Computed values

Task: estimate the r²SCAN+rVV10 result for a freestanding HfO2 membrane with (110) faces and 6 cation layers, derived from the tetragonal P42/nmc polymorph (indexed on a 3.6 × 3.6 × 5.2 Å cell, with 1 × (O added as a peroxide) on each face per 26 Å² cell) (remark: not checked against measurements).
Answer: parent-crystal ΔE vs. bulk monoclinic (P21/c) 127.8 meV per cation